{"formula": "intermetallic Co2Al", "sg": "Cmmm", "case": "(100) slab, 8.0 Å thick film", "xc": "DFT (PBEsol)", "average nearest-neighbor distance [angstrom]": 2.382, "film thickness (nucleus to nucleus) [angstrom]": 6.160, "shortest interatomic distance [angstrom]": 2.326}